Compound; Symmetry; System; Functional; ΔE_sub [eV]
HgTe; No. 154; lithium incorporated on the mercury sublattice (LiHg), site fraction 1/12; DFT (PBE); -0.75